DFT results

Crystal	Functional	Remark	Result	measured
Ge covered by MgO	r2SCAN with hybrid band edges, after melting in r2SCAN	this method failed its lab check	ΔEc (barrier for electrons) 1.591 eV; ΔEv (barrier for holes) 3.452 eV	the interface of Ge with MgO: conduction band offset = 3.48 eV (MgO's edge is the higher, from measured valence offset and band gaps 7.83 and 0.67 eV, XPS core-level), valence band offset = 3.68 eV (Ge's edge is the higher, MgO film on n-type Ge(001), XPS core-level)
Cmcm ScSi(010) on Pm-3m PrMg(110)	r2SCAN+rVV10	-	work of separation (WoS) 1.62 J/m²; shortest interatomic distance across the interface 3.05 Å; ΔΦ (ScSi relative to PrMg) -0.89 eV	-
rhombohedral YOF(0001)/monoclinic ScAl3N4(010) [wurtzite (11-20)] heterointerface	r2SCAN+rVV10 with HSE06 band edges	-	hole barrier from YOF into ScAl3N4 -2.38 eV; electron barrier from ScAl3N4 into YOF -0.76 eV	-
monoclinic Pd7Se2(10-1) grown on tetragonal ZrO2(100)	r2SCAN+rVV10	this method failed a lab check: work of separation	work of separation (WoS) 1.16 J/m²	-
CsCl-type PrCd(100)/hexagonal Si3N4(10-10)	r2SCAN+rVV10 with HSE06 band edges	this method failed a lab check: a barrier's change between two metals on one substrate; 4f levels left out	electron injection barrier 3.26 eV; hole injection barrier 2.53 eV	-
F-43m InAs(110) on P21/m HfS3(001)	r2SCAN+rVV10	-	work of separation (WoS) 0.20 J/m²; shortest interatomic distance across the interface 2.31 Å; interface dipole potential step ΔV -0.72 eV	-
Lu3Mo–Al2O3 interface	r²SCAN	a learned potential made the glass; this method failed a lab check: effective work function on HfO₂	EWF 3.281 eV	-
orthorhombic SnS(100) grown on tetragonal Ga2AsP(100) [zincblende (110)]	r2SCAN+rVV10	-	work of separation (WoS) 0.41 J/m²; shortest interatomic distance across the interface 2.31 Å; interface dipole potential step ΔV -0.77 eV	-